Simulation summary

Y3PtZn3Ge2 in P-62m was studied in DFT (r2SCAN), where its reflectance (450 nm) equals 47 %, its reflectance (550 nm) equals 47 %, its reflectance (633 nm) equals 48 % and its reflectance (650 nm) equals 47 %. Within DFT (r2SCAN), A15 Mo3Ge is found to have a reflectance (450 nm) of 61 %, a reflectance (550 nm) of 58 %, a reflectance (633 nm) of 58 % and a reflectance (650 nm) of 58 %. Within DFT (r2SCAN), L12 Fe3Ge is found to have a reflectance (450 nm) of 50 %, a reflectance (550 nm) of 60 %, a reflectance (633 nm) of 63 % and a reflectance (650 nm) of 63 %. Within DFT (r2SCAN), Ca2LaZn4Si4 in Immm is found to have a reflectance (450 nm) of 53 %, a reflectance (550 nm) of 44 %, a reflectance (633 nm) of 44 % and a reflectance (650 nm) of 43 %.